Simulation summary

- Ag2MnSnS4 (I-42m): PBEsol ρ 4.759 g cm⁻³, nearest-neighbor distance averaged over all atoms 2.410 Å, unit cell dimension a 5.565 Å, lattice constant c 11.66 Å, average nearest-neighbor distance at the 4-coordinate Ag site 2.495 Å; vs measured: Ag2MnSnS4 (agmantinite, orthorhombic, Pmn21): density 4.574 g/cm³ (calculated from X-ray cell)
- BaInSb (I4_1md): PBEsol ρ 5.927 g cm⁻³, nearest-neighbor distance averaged over all atoms 3.155 Å, unit cell dimension a 4.763 Å, lattice constant c 18.47 Å, average nearest-neighbor distance at the 3-coordinate Sb site 2.921 Å
- AlBAs2 (P-6m2): PBE+D3(BJ) ρ 3.661 g cm⁻³, nearest-neighbor distance averaged over all atoms 2.193 Å, unit cell dimension a 3.798 Å, lattice constant c 6.814 Å, average nearest-neighbor distance at the 3-coordinate As site 2.193 Å
- LiAu2 (P6/mmm): PBEsol ρ 13.08 g cm⁻³, unit cell dimension a 4.648 Å, lattice constant c 2.720 Å
- TiMoN (I4_1md): PBE ρ 7.166 g cm⁻³, nearest-neighbor distance averaged over all atoms 2.055 Å
- PtPdCo2 (Pmmm): PBE ρ 12.99 g cm⁻³, nearest-neighbor distance averaged over all atoms 2.650 Å, unit cell dimension a 2.680 Å, b-axis length 3.733 Å, lattice constant c 5.361 Å, average nearest-neighbor distance at the 12-coordinate Co site 2.667 Å
- HfSnO4 (P2_1/m): PBE ρ 8.345 g cm⁻³, nearest-neighbor distance averaged over all atoms 2.052 Å, unit cell dimension a 6.059 Å, b-axis length 3.481 Å, lattice constant c 7.307 Å, angle β between the conventional lattice vectors a and c 111.1 degrees
- Cd3S2Se (P-3m1): PBE ρ 6.114 g cm⁻³, nearest-neighbor distance averaged over all atoms 2.779 Å, unit cell dimension a 3.944 Å, lattice constant c 9.683 Å, average nearest-neighbor distance at the 6-coordinate Cd site 2.791 Å
- TaVTe2 (R-3m): PBEsol ρ 10.55 g cm⁻³, nearest-neighbor distance averaged over all atoms 2.756 Å, unit cell dimension a 3.280 Å, lattice constant c 24.67 Å, average nearest-neighbor distance at the 6-coordinate Te site 2.796 Å
- Pb2HgS3 (Immm): PBE ρ 7.792 g cm⁻³, nearest-neighbor distance averaged over all atoms 2.839 Å, unit cell dimension a 4.115 Å, b-axis length 5.988 Å, lattice constant c 12.30 Å, average nearest-neighbor distance at the 6-coordinate S site 2.937 Å
- LaLuAl2O6 (R32): PBEsol ρ 7.462 g cm⁻³, nearest-neighbor distance averaged over all atoms 1.971 Å, unit cell dimension a 5.285 Å, lattice constant c 12.80 Å, average nearest-neighbor distance at the 3-coordinate Lu site 2.199 Å
- Al6Se5S (Cm): r²SCAN+D3(BJ) ρ 3.347 g cm⁻³, nearest-neighbor distance averaged over all atoms 2.406 Å, unit cell dimension a 19.26 Å, b-axis length 3.709 Å, lattice constant c 9.226 Å, angle β between the conventional lattice vectors a and c 117.6 degrees
- LaScAl2O6 (R32): PBE ρ 5.291 g cm⁻³, nearest-neighbor distance averaged over all atoms 1.975 Å, unit cell dimension a 5.288 Å, lattice constant c 12.98 Å, average nearest-neighbor distance at the 3-coordinate Sc site 2.105 Å
- ordered HgSe0.2Te0.8 (I4/mmm): r2SCAN ρ 9.595 g cm⁻³, nearest-neighbor distance averaged over all atoms 2.933 Å, unit cell dimension a 4.259 Å, lattice constant c 30.39 Å, average nearest-neighbor distance at the 6-coordinate Hg site 3.021 Å
- Ca2Zn3O5 (R3m): PBEsol ρ 4.263 g cm⁻³, nearest-neighbor distance averaged over all atoms 2.009 Å, unit cell dimension a 3.394 Å, lattice constant c 41.73 Å, average nearest-neighbor distance at the 4-coordinate Ca site 2.174 Å
- HfZrNbN3 (P-3m1), P-3m1 ordered phase, 0% dissimilar pairs: PBE ρ 9.706 g cm⁻³, nearest-neighbor distance averaged over all atoms 2.245 Å, unit cell dimension a 3.197 Å, lattice constant c 15.64 Å